Simulation summary

## CH$_3$C(C)NCHC adsorbed on the Ni (111) facet
rev-vdW-DF2 results
d$_{min}$(C–Ni), adsorbate C to surface Ni: 1.85 Å
maximum C-C bond length within the adsorbate: 1.50 Å
longest intra-adsorbate C-N bond length: 1.35 Å

## gas-phase dissociative electron attachment e⁻ + InMe(OMe) → In(OMe)⁻ + CH3
ωB97M-V//ωB97X-D3(BJ) results
remark: not checked against measurements
thermodynamic threshold (T = 0 K): 0.55 eV

## single Cr atom on freestanding graphene with a four-atom vacancy (one C atom and its three neighbours missing)
r²SCAN+rVV10 results
remark: this method missed its lab check
maximum binding energy over all sites, relative to the free atom (positive = bound): 3.41 eV
relative energy of the deepest site (zero: Cr atom in its bulk): 0.34 eV
energy change from an adatom on the pristine sheet to the most stable site: -2.99 eV

## (0001)-oriented GaN with an otherwise H-terminated surface and one Al in place of the nearest top atom of the same kind that is not bound to the reacting site, reaction NH3(g) + CH3* → NH2* + CH4(g) (exchange with a surface group; the molecule's H atom bonds to the surface group's C atom, and the rest of the molecule stays on the surface) at a surface Ga atom, 3/4 ML H, with an H-terminated Ga neighbour, 1.05 nm² supercell
transition-state theory on ωB97M-V//r²SCAN+rVV10 results
remark: not checked against measurements
log10 of the rate in s⁻¹ per unoccupied site for gas-phase reactant at 1 Torr crossing the barrier at 700 °C: 3.5
log10 of the rate in s⁻¹ per unoccupied site for gas-phase reactant at 1 Torr crossing the barrier at 900 °C: 3.3
log10 of the rate in s⁻¹ per unoccupied site for gas-phase reactant at 1 Torr crossing the barrier at 1100 °C: 3.2
log10(k/s⁻¹) from the adsorbed state at 700 °C: 4.8
log10(k/s⁻¹) from the adsorbed state at 900 °C: 6.2
log10(k/s⁻¹) from the adsorbed state at 1100 °C: 7.2

## bare Pnma-NiSi(010) (shortest cell edge along b), surface Si atom (bonded to 4 Ni and Si, and to C of the adsorbate; 0.2 Å above the adsorbate-free surface's top heavy atom) beside reacted AlMe2(OiPr) (split into C4H10AlO (on Ni and Si) and CH3 (on Si)), 0.44 nm⁻² coverage
RPBE ΔSCF on r²SCAN+rVV10 geometries results
remark: its lab check passed, but had no case like this; the thin slab distorts; the surface is metastable, as it has a lower form; other products may be lower
Si 2p3/2 binding energy (referenced to the Fermi level, calibrated to one measured line): 99.42 eV
Si 2p3/2 core-level shift with respect to the substrate line: -0.26 eV

## alpha-quartz silicon(IV) oxide [No. 154], $\mathrm{O_{i}}$–$\mathrm{Ge_{Si}}$ pair, charge -1, spin 1/2, about C1 symmetry, nucleus: Si with 5 O at 1.64 to 1.79 Å, 1.7 Å from the atom with the most spin
r²SCAN on HSE06 geometries results
remark: the isotropic part lacks core polarization
isotropic part of the ²⁹Si hyperfine tensor: 43.4 MHz
anisotropic ²⁹Si hyperfine constant b (A∥ = a + 2b): -1.39 MHz

## gaseous SnF4(SMe2)
PBE0-D3(BJ) results
electric dipole moment: 7.08 D
HOMO energy level: -8.72 eV
theoretical HOMO/LUMO gap, ΔE$_H$-L: 6.50 eV
ZPE correction to the electronic energy: 225.7 kJ/mol
standard entropy S° at 298 K: 458 J/(mol K)
strongest IR band position (harmonic): 224 cm^-1

## tantalum trialuminide(001) slab [No. 139], outer planes as cut: Al2/AlTa/Al2/AlTa at depths of 0.0/2.1/4.3/6.4 Å, axes: 3.8 × 3.8 × 8.6 Å
r²SCAN+rVV10//rev-vdW-DF2 results
remark: not checked against measurements
surface formation energy (at mid-range chemical potentials): 2.02 J m⁻²

## one Ni-for-Si substitution 4.6 Å deep in NiSi$_2$(111) with Si termination
r²SCAN+rVV10 on rescaled rev-vdW-DF2 geometries results
remark: the same calculation in rev-vdW-DF2 missed its lab check on pure metals
substitutional incorporation energy of Ni from its ferromagnetic elemental solid, with the displaced Si placed in solid Si: -0.34 eV

## SiN* → N* + Si* on Si-terminated tetragonal WSi$_2$(112)
optB88-vdW//rev-vdW-DF2 results
remark: not checked against measurements; the surface itself rearranges
reaction energy with each species adsorbed separately: 0.09 eV

## aqueous conversion of [Co(NO3)2(H2O)3] (distorted pentagonal bipyramidal, quartet, ligand bound by 4 O) to [Co(NO3)2(H2O)4] (octahedral, quartet, ligand bound by 2 O), balanced by liquid water; ligand, in any protonation state: nitrate
LC-ωPBE-D3(BJ)/SMD//B3LYP-D4 with no outer waters results
remark: not checked against measurements
standard ΔG at 25 °C: 5.5 kJ/mol

## clean ruthenium (0001) surface, reaction Ru(tmm)(CO)3 → C7H5O3Ru* + H* (by C-H scission; Ru(tmm)(CO)3 = tricarbonyl(trimethylenemethane)ruthenium) at a full inhibitor layer of butanethiol (bound by BuSH → C4H9S* + ½ H2; 5.7 per nm²), less one molecule per cell,, in-plane cell area 1.57 nm², pressure of the gas 10 Pa
transition-state theory on optB88-vdW//r²SCAN+rVV10 results
remark: not checked against measurements; an unconfirmed saddle; with estimated vibrations
Arrhenius parameter E$_a$ for the rate constant from the adsorbed state at 250 °C: 1.18 eV
log10 k$_{fwd}$ (k$_{fwd}$ in s⁻¹, adsorbed reactant) at 250 °C: 1.1
log10 of the backward rate constant (s⁻¹) at 250 °C: 6.5
log10 of the reaction probability per impingement at T = 250 °C: -10.9

## gaseous Sn(hmds)⁻, triplet, anion of: (bis(trimethylsilyl)amido)tin
r²SCAN-D4//ωB97X-D3(BJ) results
remark: the singlet is spin-contaminated, so the true gap is probably about twice this
E(singlet) − E(triplet): 0.20 eV

## amorphous InGaZnO4 (cooled at 3 K/ps), O atom (bonded to 1 In, 2 Ga and 1 Zn; 3.48 Å from the defect) at interstitial H (charge +1; as a hydroxyl; nearest metals Zn at 2.4 Å, Zn at 2.4 Å, In at 2.5 Å, Ga at 2.6 Å and Ga at 2.9 Å)
r²SCAN results
remark: such values missed their lab check; a learned potential made the glass; includes a lasting rearrangement of the glass
NQCC C_Q for ¹⁷O: 2.02 MHz
asymmetry parameter of the nuclear quadrupole interaction: 0.63

## wurtzite AlN with 16.7% Sc on the cation sublattice, fully relaxed, single Al$_{40}$Sc$_8$N$_{48}$ SQS, single domain
GGA-PBEsol results
elastic stiffness C$_{11}$: 330 GPa
elastic stiffness C$_{12}$: 143 GPa
elastic stiffness C$_{13}$: 124 GPa
elastic stiffness C$_{33}$: 260 GPa
elastic stiffness C$_{44}$: 102 GPa

## isolated Rh adatom on Cl-passivated Si(111) with one Cl per top-layer Si atom
rev-vdW-DF2 results
remark: the same calculation in r2SCAN+rVV10 missed its lab check on barriers; the adatom is metastable, as it's lower once it enters or rearranges the surface; it may sink or react before it hops; it lies within the top layers, so is no ordinary adatom
E$_d$ (hopping, easiest direction): 0.937 eV